First-principles data

Cu16Mg6Si7 (Fm-3m, No. 225); DFT-r2SCAN; energy of formation: -0.2 eV per atom
Mo2Nb2Ti3 (C2/m, No. 12); DFT-r2SCAN; energy of formation: 0.0 eV per atom